Simulation summary

## Ca$_{2}$Co$_{3}$Ir$_{2}$B$_{4}$ (#69)
r2SCAN results
magnetic moment per atom: 0.00 μB per atom

## CsPb2MnBr8 (P-1)
r2SCAN+U+rVV10 results
magnetic moment per atom: 0.33 μB per atom

## Mo2O2(PO4)(P2O7) (Cc)
r2SCAN+U results
magnetic moment per atom: 0.06 μB per atom

## ScIn (P4/mmm)
r2SCAN results
magnetic moment per atom: 0.00 μB per atom

## CrRh4ZnGa2 (P4/mmm)
r2SCAN results
magnetic moment per atom: 0.00 μB per atom

## K$_{2}$TlNpBr$_{6}$ (#14)
r2SCAN+U results
magnetic moment per atom: 0.40 μB per atom

## BaSr15 (P4/mmm)
r2SCAN results
magnetic moment per atom: 0.18 μB per atom

## InTi$_{2}$Cl$_{8}$ (#12)
r2SCAN+U+rVV10 results
magnetic moment per atom: 0.00 μB per atom

## Cr$_{3}$RhP$_{4}$ (#6)
r2SCAN results
magnetic moment per atom: 0.37 μB per atom

## Ni$_{3}$Cr$_{2}$Sb(PO$_{4}$)$_{6}$ (#146)
r2SCAN+U results
magnetic moment per atom: 0.31 μB per atom

## Mg$_{2}$Ru$_{5}$GaB$_{2}$ (#26)
r2SCAN results
magnetic moment per atom: 0.00 μB per atom

## CaUO3 (Pmma)
r2SCAN+U results
magnetic moment per atom: 0.00 μB per atom

## Zr$_{6}$VZn$_{5}$ (#65)
r2SCAN results
magnetic moment per atom: 0.00 μB per atom

## Na$_{2}$Cr$_{2}$TiS$_{6}$ (#12)
r2SCAN results
magnetic moment per atom: 0.00 μB per atom

## KRaEuWO6 (F-43m)
r2SCAN results
magnetic moment per atom: 0.60 μB per atom

## K$_{3}$V$_{2}$Cl$_{7}$ (#139)
r2SCAN+U+rVV10 results
magnetic moment per atom: 0.00 μB per atom